| Crystal | System | Method | Remark | Increase in infrared intensity per cell (equivalent single line of the same height) [km/mol] |
|---|---|---|---|---|
| 4H-SiC(0001) with 1 ML of OH atop the surface Si atoms | gain peak (mostly the antisymmetric C-H stretch of CH3 bonded to N; the 3rd highest in wavenumber of 3 such) in the infrared difference spectrum (after less before, reacting groups only, field normal to the surface, 20 cm-1 line width) of the step O-H* + Hf(NMe2)4 → O-Hf(NMe2)3* + HNMe2, cell area 1.0 nm² | r2SCAN+rVV10 | not checked against measurements; an idealized termination; the product may have lower forms | 74 |
| Si(111) slab with H atoms on the remaining surface sites | gain peak (mostly the symmetric B-H stretch of BH2 bonded to Si) in the infrared difference spectrum (after less before, reacting groups only, field normal to the surface, 20 cm-1 line width) of the step BH3(g) → BH2* + H* (at two neighbouring top atoms (bare Si and bare Si)), cell area 1.2 nm² | r2SCAN+rVV10 | not checked against measurements; the product may have lower forms | 28 |
| hydroxylated α-Al2O3(0001), with 15.3 bridging OH per nm² | gain peak (mostly the bend of CH bonded to two C and Ru) in the infrared difference spectrum (after less before, reacting groups only, field normal to the surface, 20 cm-1 line width) of the step Ru(chd)(CO)3 → Ru(chd)(CO)2* + CO (chd = 1,3-cyclohexadiene), 1.4 nm² cell | r2SCAN+rVV10 | not checked against measurements; the product may have lower forms | 1.7 |
| (101) surface of α-cristobalite SiO2 with 4.9 Q³ silanols/nm² | gain peak (mostly the O-H stretch of hydrogen-bonded OH bonded to Si) in the infrared difference spectrum (after less before, reacting groups only, field normal to the surface, 20 cm-1 line width) of the step Ta-O-H* + HfCl4 → Ta-O-HfCl3* + HCl (earlier: TaCl5 binds at O-H and loses Cl as HCl, then H2O replaces the grafted group's Cl with OH, releasing HCl (four times)), cell area 1.6 nm² | r2SCAN+rVV10 | not checked against measurements; the product may have lower forms | 200 |
| Ru(0001) (clean) | gain peak (mostly the antisymmetric C-H stretch of CH3 bonded to C; the higher in wavenumber of 2 such) in the infrared difference spectrum (after less before, reacting groups only, field normal to the surface, 20 cm-1 line width) of the step SiH3(NiPr2) → SiH3* + NiPr2*, cell area 1.0 nm² | r2SCAN+rVV10 | not checked against measurements; the product may have lower forms | 6.2 |
| Cu(111) (clean) | gain peak (mostly the C-H stretch of CH bonded to two C and Ru) in the infrared difference spectrum (after less before, reacting groups only, field normal to the surface, 20 cm-1 line width) of the step RuCp2 → Ru(C5H5)* + C5H5*, cell area 0.9 nm² | r2SCAN+rVV10 | not checked against measurements; the product may have lower forms | 1.5 |
| β-Si3N4(0001) with surface densities of 6.0 nm⁻² for OH and 6.0 nm⁻² for NH | gain peak (mostly the antisymmetric C-H stretch of CH3 bonded to N) in the infrared difference spectrum (after less before, reacting groups only, field normal to the surface, 20 cm-1 line width) of the step O-H* + Hf(NMe2)4 → O-Hf(NMe2)3* + HNMe2, cell area 1.5 nm² | r2SCAN+rVV10 | not checked against measurements; the product may have lower forms | 110 |
| Ir(111) (clean) | gain peak (mostly the Ir-H stretch of IrH bonded to 9 Ir) in the infrared difference spectrum (after less before, reacting groups only, field normal to the surface, 20 cm-1 line width) of the step H2O → OH* + H* (H2O dissociates at a bond to H), cell area 1.0 nm² | r2SCAN+rVV10 | not checked against measurements; the product may have lower forms | 4.5 |